{"compound": "cubic Hf3Pb", "space_group": "Pm-3m", "method": "r2SCAN", "lattice constant a [Å]": 4.456, "density [g/cm³]": 13.94, "mean distance to the nearest neighbour [Å]": 3.151, "mean distance from Hf to its 12 nearest neighbours [Å]": 3.151}
{"compound": "YZrN2", "space_group": "R-3m", "method": "PET-OMAD-S (machine-learned potential)", "energy of formation [eV/atom]": -1.96}
{"compound": "CaPt4Ge2", "space_group": "P42/mnm", "system": "(001) surface, 7.9 Å film", "method": "r2SCAN", "work function [eV]": 4.46}
{"compound": "tetragonal MgVCo2", "space_group": "P4/mmm", "system": "(1 1 0) slab, film thickness 8.1 Å", "method": "r2SCAN", "remark": "doubtful", "surface energy [J/m2]": 2.13}